Calculated properties

crystal & symmetry & method & atomic volume [Å³/atom] \\
\hline
hexagonal N4 Sc3 Zr1 & P63/mmc & r2SCAN & 12 \\
tetragonal Co1 N4 V1 W1 & P-4m2 & r2SCAN & 11 \\
La2Mg3N4 & C2/c & r2SCAN & 15 \\
LaMnSnO5 & P31m & r²SCAN+U & 13 \\
tetragonal Co1 Pd5 Ti2 & I4/mmm & r2SCAN & 14 \\
MnCoAl2 & Imma & r2SCAN & 13 \\
monoclinic Ca3 N2 & C2/m & r2SCAN & 18 \\
tetragonal Al1 Cu1 N2 & I-42d & r²SCAN+rVV10 & 11 \\